bare (111) face of Ni, recoil ejection of Ni from the surface, outermost nickel atom, bonded to 9 Ni neighbors in the surface, launched outward along the normal with 6.479 eV, 0.62 nm² surface cell at 0 K, one trajectory
functional: r2SCAN molecular dynamics
magnetic moment within the Ni's atomic spheres (at 12.95 fs): 1.04 μB
magnetic moment within the Ni's atomic spheres (at 23.6 fs): 1.13 μB
magnetic moment within the Ni's atomic spheres (at 37.53 fs): 1.23 μB
magnetic moment within the Ni's atomic spheres (at 50.78 fs): 1.26 μB
magnetic moment within the Ni's atomic spheres (at 69.83 fs): 1.37 μB
magnetic moment within the Ni's atomic spheres (at 93.97 fs): 1.52 μB